r²SCAN+U gives monoclinic vanadium(III) oxyfluoride (VOF) [C2, monoclinic] an E_form of -2.84 eV/atom.
r2SCAN meta-GGA predicts that monoclinic LaYSc₃ [C2/m, monoclinic] has an E_form of 0.10 eV/atom.
r2SCAN meta-GGA gives Ba5AuIn4 [P4/mmm] an E_form of -0.56 eV/atom.
r2SCAN meta-GGA gives tetragonal CrPd₂Ag [P4/mmm, tetragonal] an E_form of -0.09 eV/atom.
r2SCAN meta-GGA gives hexagonal TiNbGa [P6₃/mmc, hexagonal] an E_form of -0.47 eV/atom.
r2SCAN meta-GGA predicts that tetragonal Sn₃As₂P [I4/mmm, tetragonal] has an E_form of -0.03 eV/atom.
r²SCAN+rVV10 predicts that monoclinic C₃H₈AgN₅S₃ [C2/c, monoclinic] has an E_form of -0.18 eV/atom.
r²SCAN+rVV10 predicts that monoclinic K₂TcBr₂Cl₄ [C2/m, monoclinic] has an E_form of -1.56 eV/atom.